Calculated properties

Ga7AlSb8 [R3m], neutral Al-on-Sb antisite (site 3 of 8), 48-atom cell; r2SCAN; mean outward shift of the defect site's first shell of neighbours -0.106 Å; largest shift of a host atom 0.129 Å
La6IrTe2 [P31m], neutral Ir-on-Te antisite, 27-atom cell; r2SCAN; mean outward shift of the defect site's first shell of neighbours -0.186 Å; largest shift of a host atom 0.623 Å